monoclinic HfO2 [P21/c], interstitial H next to interstitial N, net spin 1 μB at charge +3 and 0 μB at charge +2, in a metastable form at charge +2 by DD-r2SCAN (remark: the pair isn't bound at some charges; such values missed their lab check) -> vertical photoluminescence energy for electron capture at charge +3 2.18 eV, vertical photoionisation energy for electron release from charge state +2 6.20 eV